DFT results

a-Al2O3 with a surface OH coverage of 7.2 per nm², reaction [C6H5N]H* + Hf(NMe2)4 → [C6H5N]Hf(NMe2)3* + HNMe2 (Hf(NMe2)4 = tetrakis(dimethylamido)hafnium) at a full inhibitor layer of aniline (bound by aniline + OH* → C6H6N* + H2O; 4.5 per nm²), less one molecule per cell,, supercell area 1.11 nm², p_gas = 10 Pa
functional: transition-state theory on HSE06-D3(BJ)//r²SCAN+rVV10
remark: not checked against measurements; one patch of a glass that a learned potential made; the slab has a lower form; with estimated vibrations
log10 of the net rate per site in s⁻¹ at 150 °C, ignoring competing reactions: -21.0
log10 of the net rate per site in s⁻¹ at 250 °C, ignoring competing reactions: -18.2
log10 of the net rate per site in s⁻¹ at 350 °C, ignoring competing reactions: -16.3

Si in place of one Cu atom 1.2 Å below the Cu(110) surface
functional: BEEF-vdW on rescaled rev-vdW-DF2 geometries
remark: the same calculation in rev-vdW-DF2 missed its lab check on pure metals
substitution energy E_sub (Si on the Cu site, elemental solid reference states): -0.21 eV
impurity segregation energy, E(this site) − E(same site type 3.7 Å deep): -0.07 eV

amorphous In-Ga-Zn oxide (In:Ga:Zn = 5:1:3), In atom (neighbours O at 2.11, 2.18, 2.18, 2.27 and 2.38 Å; H at 1.76 Å; nearest metal Zn at 2.98 Å; 1.76 Å from the defect) at interstitial H (charge -1; as H on metal; nearest metals In at 1.8 Å, Ga at 2.0 Å, Ga at 2.6 Å, Zn at 2.8 Å and In at 3.4 Å)
functional: LAK on r²SCAN geometries
remark: such values missed their lab check, which had only other elements; a learned potential made the glass; usually not the lowest form at this charge
¹¹⁵In nuclear quadrupole coupling constant (C_Q): -286 MHz
EFG asymmetry parameter η: 0.34

an isolated pair of neutral As and Pt atoms, lowest electronic state found, relative to the separate atoms
functional: scalar-relativistic Hartree-Fock
remark: not checked against measurements
E_int at R = 0.8 Å: 535.3 eV
E_int at R = 0.9 Å: 331.1 eV
E_int at R = 1 Å: 208.1 eV

HBr/In2O3(111) (bixbyite phase, coverage 5.1 nm⁻², clean starting surface), removal of one surface atom as H2O(g), 1.78 nm² slab cell
functional: rev-vdW-DF2//r²SCAN+rVV10
remark: not checked against measurements; a rebuilt layer, which a real surface needn't reach; an upper bound
energy required for removal at the least strongly held site found, any ligands being taken from the surface: 0.84 eV

B adatom on free-standing monolayer 2H-MoS2
functional: hybrid DFT (HSE06)
remark: the same atoms are lower as another defect; such sites, shapes and spins missed their lab check
μ_spin, net, at charge +2: 1 μ_B
d_min(B–S) in charge state +2: 1.86 Å
h_B above the outer atomic plane (q = +2): 0.49 Å
Bader charge of the B atom in charge state +2: 1.25 e
μ_spin, net, at charge +1: 0.0 μ_B
d_min(B–S) in charge state +1: 1.85 Å

Hg-In compound HgIn (R-3m, rhombohedral)
functional: RPBE + Boltzmann transport with electron-phonon scattering
remark: the same calculation in r2SCAN missed its lab check; this method's cell differs greatly from the main one's
phonon-limited electrical resistivity along a at 295 K: 40.7 μΩ-cm
phonon-limited electrical resistivity along c at 295 K: 35.8 μΩ-cm
phonon-limited ρ (295 K, from direction-averaged σ): 38.9 μΩ-cm
electron mean free path at 295 K, ρλ/ρ_ph: 2.53 nm

bare RuAl(110), surface Al atom (bonded to 6 Ru and 3 Al, and to Cl of the adsorbate; level with the adsorbate-free surface's top heavy atom) beside reacted SiMe3Cl (split into C2H6Si (on Ru), CH3 (on Ru) and Cl (on Al and Ru)), coverage 1.00 per nm²
functional: PBEsol ΔSCF on r²SCAN+rVV10 geometries
remark: its lab check passed, but had no case like this; its calibration, in a metal, may not carry over; other products may be lower
BE(Al 2p3/2) relative to the Fermi edge with single-line experimental calibration: 72.28 eV